DFT results

TiCrO4 (Pmn21)
functional: WC
total magnetic moment per atom: 0.33 μ_B/atom

RhCo2Pt3 (P4/mmm, No. 123), (1 0 1) facet, film 7.9 angstroms in thickness
functional: PBE
total magnetic moment per atom: 0.97 μ_B/atom

Nb2MnSi6 (C222, No. 21), (0 0 1) facet, film 13.1 angstroms in thickness
functional: PBE
total magnetic moment per atom: 0.07 μ_B/atom

NiCu (P-6m2, No. 187)
functional: optB88-vdW
remark: doubtful
total magnetic moment per atom: 0.06 μ_B/atom